Calculated properties

magnesium cadmium gallium oxide MgCdGa4O8 [F-43m]; GFN1-xTB (tight binding); shear sound speed (polycrystalline): 2.362 km/s; ΘD (elastic): 349.5 K
Ga2B2N2SbAs [Pm]; MACE-MPA-0 (machine-learned potential); shear sound speed (polycrystalline): 2.587 km/s; ΘD (elastic): 354.9 K
Mg2ZnCd5O8 [Pm]; MACE-MPA-0+D3(BJ) (machine-learned potential); shear sound speed (polycrystalline): 2.018 km/s; ΘD (elastic): 277.5 K
lithium zinc cadmium chloride Li4ZnCdCl8 [F-43m]; GGA-PBE; shear sound speed (polycrystalline): 2.047 km/s; ΘD (elastic): 246.4 K
Ge3C [P-4m2]; GGA-PBEsol; shear sound speed (polycrystalline): 3.362 km/s; ΘD (elastic): 432.5 K
sodium silver lithium sulfide Na3AgLi4S4 [P-43m]; PET-OMAD-S (machine-learned potential); shear sound speed (polycrystalline): 2.009 km/s; ΘD (elastic): 253.9 K
TiVGe2 [Imm2]; GGA-PBEsol; shear sound speed (polycrystalline): 2.327 km/s; ΘD (elastic): 318.1 K
intermetallic NiRu3Al4 [Im-3m]; PET-OMat-S (machine-learned potential); shear sound speed (polycrystalline): 3.770 km/s; ΘD (elastic): 528.4 K
HfVPt5NiSi8 [Pm]; SevenNet-l3i5 (machine-learned potential); shear sound speed (polycrystalline): 1.942 km/s; ΘD (elastic): 264.5 K
Cd6SeS5 [Cm]; PET-OMAD-S+D3(BJ) (machine-learned potential); shear sound speed (polycrystalline): 1.696 km/s; ΘD (elastic): 196.5 K
Sn3GeS6Se2 [C2/m]; PET-OMAD-S (machine-learned potential); shear sound speed (polycrystalline): 2.373 km/s; ΘD (elastic): 276.4 K
Al2InGaN4 [Pm]; GGA-PBE; shear sound speed (polycrystalline): 4.289 km/s; ΘD (elastic): 617.7 K